First-principles data

CrOs3 in Pmmn; PBEsol; elastic Debye temperature: 482.1 K